## yttrium aluminum garnet (YAG), substitutional lithium impurity at the yttrium site
DD-RSH-CAM results
remark: this charge state isn't settled
distance from the Li atom to its nearest neighbour, O (charge +4): 1.95 Å
displacement of the Li atom from the lattice site (charge +4): 0.75 Å